Computed values

[DFT-r2SCAN] Ta4O9 (#15), (110) face (remark: may be polar): surface energy = 1.28 J/m²
[DFT-r2SCAN] umangite (Cu3Se2), (001) face: surface energy = 0.41 J/m²
[r²SCAN+rVV10] molybdenum tetraboride (MoB4) (#166), (01-12) face: surface energy = 3.06 J/m²
[DFT-r2SCAN] ZrSiSb (#62), (101) face: surface energy = 1.03 J/m²